DFT results

amorphous SiO2 with 4.1 OH per nm², reaction O-[C3H9Si]* + Ir(acac)3 → O-Ir(acac)2* + [C3H9Si]acac (Ir(acac)3 = tris(acetylacetonato)iridium) at a full inhibitor layer of (dimethylamino)trimethylsilane (bound by SiMe3(NMe2) + H* → SiC3H9* + C2H7N; 2.8 per nm²), less one molecule per cell,, 1.45 nm² cell
functional: ωB97M-V//r²SCAN+rVV10
remark: not checked against measurements; a higher saddle may lie on the way; one patch of a glass that a learned potential made; the slab has a lower form
transition-state energy (relative to the separated reactants): 1.82 eV
activation barrier (from the adsorbed state): 2.75 eV

amorphous Si₃N₄ film surface with NH₂ and NH site densities of 4.3 and 4.3 nm⁻², respectively, reaction N-H* + HfCl4 → N-HfCl3* + HCl at a full inhibitor layer of butanal (bound by butanal → C4H8O*; 0.9 per nm²), in-plane cell area 1.16 nm²
functional: optB88-vdW//r²SCAN+rVV10
remark: not checked against measurements; from a constrained structure, not a true saddle; its edge-sharing tetrahedra may be unusually reactive; one patch of a glass that a learned potential made; the slab has a lower form
transition-state energy (relative to the separated reactants): -1.18 eV
activation barrier (from the adsorbed state): 0.68 eV
shift of the transition-state energy by the inhibitor (inhibited less uninhibited surface, each at its best site): 0.05 eV

bare Ru(0001) slab, reaction [C6H15O3Si]* + Ru(tmm)(CO)3 → [C6H15O3Si]Ru(tmm)(CO)2* + CO (Ru(tmm)(CO)3 = tricarbonyl(trimethylenemethane)ruthenium) at a full inhibitor layer of trimethoxy(propyl)silane (bound by Si(nPr)(OMe)3 → SiC6H15O3* + ½ H2; 1.9 per nm²), in-plane cell area 1.57 nm²
functional: rev-vdW-DF2//r²SCAN+rVV10
remark: not checked against measurements; an unconfirmed saddle
transition-state energy (relative to the separated reactants): 1.48 eV
activation barrier (from the adsorbed state): 1.90 eV

amorphous HfO₂ with 6.7×10¹⁴ OH/cm², reaction O-H* + Ru(tmm)(CO)3 → O-Ru(CO)3(tmm·H)* (Ru(tmm)(CO)3 = tricarbonyl(trimethylenemethane)ruthenium) at a full inhibitor layer of butylphosphonic acid (bound by BuPO3H2 + OH* → PC4H10O3* + H2O; 3.3 per nm²), less one molecule per cell,, in-plane cell area 1.19 nm²
functional: r²SCAN+rVV10
remark: not checked against measurements; from a constrained structure, not a true saddle; one patch of a glass that a learned potential made; the true top may be higher
transition-state energy (relative to the separated reactants): 0.40 eV
activation barrier (from the adsorbed state): 1.18 eV
shift of the transition-state energy by the inhibitor (inhibited less uninhibited surface, each at its best site): 0.11 eV

amorphous Al2O3 with 7.2 OH per nm², reaction O-H* + MoO2Cl2 → O-MoO2Cl* + HCl at a full inhibitor layer of bis(dimethylamino)dimethylsilane (bound by SiMe2(NMe2)2 + H* → SiC4H12N* + C2H7N; 1.8 per nm²), 1.11 nm² cell
functional: r²SCAN+rVV10
remark: not checked against measurements; one patch of a glass that a learned potential made; the slab has a lower form
transition-state energy (relative to the separated reactants): -0.33 eV
activation barrier (from the adsorbed state): 1.17 eV
reaction energy (from the separated reactants to the adsorbed products): -0.84 eV
reaction energy (from the separated reactants to the separated products): -0.74 eV